Simulation summary

Within r2SCAN+rVV10, tetragonal (P42/nmc) HfO2 with Ba on 3.12% of the cation sites and compensating vacancies on 1.56% of the O sites (clamped to the polar phase's (111) plane at -1% biaxial strain, in its own lowest orientation, one quasi-random Hf31BaO63 cell) (remark: the tetragonal cell is distorted, and is tetragonal only on average) is found to have an effective coordination number of barium of 8.5, a d_mean(Ba), bond length of 2.617 Å, an effective coordination number of hafnium of 6.8, a d_mean(Hf), bond length of 2.135 Å, an effective coordination number of oxygen of 3.4 and a d_mean(O), bond length of 2.139 Å.

Within r2SCAN+rVV10, tetragonal (P42/nmc) Hf0.5Zr0.5O2 with Ba on 3.12% of the cation sites and compensating vacancies on 1.56% of the O sites (clamped to the polar phase's (111) plane at -1% biaxial strain, in its own lowest orientation, one quasi-random Zr16Hf15BaO63 cell) (remark: the tetragonal cell is distorted, and is tetragonal only on average) is found to have an effective coordination number of barium of 8.4, a d_mean(Ba), bond length of 2.623 Å, an effective coordination number of hafnium of 6.6, a d_mean(Hf), bond length of 2.124 Å, an effective coordination number of zirconium of 6.9 and a d_mean(Zr), bond length of 2.159 Å.

Within r2SCAN+rVV10, a rocksalt SrO/BaO (110) superlattice (fully relaxed P4mm cell, repeat of 1 + 1 cation layers) (remark: not checked against measurements) is found to have a Ba effective coordination number of 6, a largest barium shift from the ideal position of 0.02 Å and a largest oxygen shift from the ideal position of 0.02 Å.

rutile-type TiO2 with 1 Ba on the Ti sublattice and 2 F on the O sublattice per 16-formula-unit cell (lowest-energy configuration found, zero stress, space group P1) was studied in r2SCAN+rVV10 (remark: not checked against measurements; the rutile cell is partly reconstructed; the rutile cell can't hold a distortion that may lower it), where its Ba effective coordination number equals 6.2, its largest barium shift from the ideal position equals 0.38 Å, its largest oxygen shift from the ideal position equals 0.54 Å and its largest fluorine shift from the ideal position equals 0.66 Å.